Simulation summary

| Crystal | System | Theory | Remark | Huang–Rhys factor S for relaxation in charge state +2 from the geometry of charge state +1 | Effective harmonic phonon energy of the q = +2 potential energy curve in the +2/+1 configuration coordinate diagram [meV] | Effective harmonic phonon energy of the q = +1 potential energy curve in the +2/+1 configuration coordinate diagram [meV] |
|---|---|---|---|---|---|---|
| alpha-quartz SiO2 | interstitial H paired with a P atom occupying a Si lattice site (H_i–P_Si), net spin 0 μB at charge +2 and 1 μB at charge +1 | DD-r2SCAN | it has rearranged away from the named sites; one charge is never the lowest (negative U); the pair isn't bound at some charges; one vibration describes it poorly; such values missed their lab check | 72 | 68 | 41 |